An O atom (bonded to 1 In, 2 Ga and 1 Zn at 1.85 to 2.28 Å) in a-InGaZnO4 (low density, 5.53 g/cc) (defect-free, melt-quenched sample 3) was studied in HSE06 on r²SCAN geometries (remark: such values missed their lab check; a learned potential made the glass), where its ¹⁷O quadrupole coupling constant (C_Q) equals -2.26 MHz.